First-principles data

amorphous Al2O3 on an amorphous InGaZnO4 substrate, Al atom (bonded to 4 O at 1.73 to 1.79 Å; 2.3 Å from the defect's centre; 3.4 Å into the amorphous Al2O3 from the interface) at an O vacancy with added H (charge +3; 3.4 Å into the amorphous Al2O3 from the interface) in a stack by HSE06 ΔSCF (remark: atoms' shifts narrowly missed their lab check; one small model of the interface; includes a wider rearrangement of the stack; atoms move off their sites; the passivant doesn't stay bonded at the defect; the frozen core made Al's shifts 12% off in test molecules) -> Al 2p core-level shift with respect to the mean binding energy in the interior of a-Al2O3 without the defect 0.34 eV
amorphous Al2O3 on amorphous InGa3Zn2O8, Al atom (bonded to 4 O at 1.73 to 1.80 Å; 3.3 Å from the defect's centre; 2.2 Å into the amorphous Al2O3 from the interface) at an O vacancy (charge 0; 1.2 Å into the amorphous Al2O3 from the interface) in a stack by r²SCAN ΔSCF on HSE06 geometries (remark: atoms' shifts narrowly missed their lab check; one small model of the interface; includes a wider rearrangement of the stack; atoms move off their sites; the frozen core made Al's shifts 12% off in test molecules) -> Al 2p core-level shift with respect to the mean binding energy in the interior of a-Al2O3 without the defect -0.32 eV
Al2O3 on (0001) 4H-SiC, Al atom (bonded to 4 O at 1.80 to 1.98 Å and 1 Al at 2.71 Å; 1.5 Å from the defect's centre; 1.5 Å into the amorphous Al2O3 from the interface at the C face (000-1) of 4H-SiC) at an O vacancy (charge 0; 2.1 Å into the amorphous Al2O3 from the interface at the C face (000-1) of 4H-SiC) in a stack by r²SCAN ΔSCF on HSE06 geometries (remark: atoms' shifts narrowly missed their lab check; one small model of the interface; the frozen core made Al's shifts 12% off in test molecules) -> Al 2p core-level shift with respect to the mean binding energy in the interior of a-Al2O3 without the defect -1.34 eV
α-Al2O3 in R-3c, complex formed by La on the Al site and an O monovacancy, charge +2, atom: Al with 5 O at 1.75 to 1.94 Å, 2.2 Å from the defect by PBEsol ΔSCF on r²SCAN geometries (remark: such values missed their lab check, which had only other elements) -> Al 2p binding energy shift with respect to the pristine bulk 0.84 eV
rhombohedral LaAlO3 in R-3c, Bi on Al's site, charge +2, atom: Al with 6 O at 1.86 to 1.91 Å, 3.9 Å from the defect by r²SCAN ΔSCF (remark: such values missed their lab check, which had only other elements) -> Al 2p binding energy shift with respect to the pristine bulk 0.23 eV, Al 2p BE shift due to initial-state effects, relative to the perfect lattice 0.25 eV, core-hole screening component of the aluminum 2p XPS chemical shift vs. the defect-free crystal -0.02 eV
amorphous HfO2 on an amorphous Al2O3 substrate, Al atom (bonded to 5 O at 1.71 to 2.10 Å; 3.3 Å from the defect's centre; 0.9 Å into the amorphous Al2O3 from the interface) at an O vacancy with added F (charge +1; 0.1 Å into the amorphous Al2O3 from the interface) in a stack by HSE06 ΔSCF (remark: atoms' shifts narrowly missed their lab check; one small model of the interface; includes a wider rearrangement of the stack; atoms move off their sites; the frozen core made Al's shifts 12% off in test molecules) -> Al 2p core-level shift relative to the same atom in the defect-free structure 0.06 eV
pseudomorphic Al0.25Ga0.75N/GaN(0001), Al atom (bonded to 1 H at 1.76 Å and 4 N at 1.93 to 2.00 Å; bonded to the added H; 1.6 Å into the Al0.25Ga0.75N from the interface at the Ga face (0001) of GaN) at interstitial H (charge -1; 2.3 Å into the Al0.25Ga0.75N from the interface at the Ga face (0001) of GaN) in a stack by PBEsol ΔSCF on HSE06 geometries (remark: atoms' shifts narrowly missed their lab check; one small model of the interface; the alloy is an ordered stand-in; the frozen core made Al's shifts 12% off in test molecules) -> Al 2p core-level shift relative to the mean binding energy inside defect-free Al0.25Ga0.75N -0.57 eV, Al 2p initial-state shift with respect to the average binding energy in the interior of the Al0.25Ga0.75N without the defect -0.47 eV, Al 2p final-state shift vs. the average peak position in the interior of the pristine Al0.25Ga0.75N -0.10 eV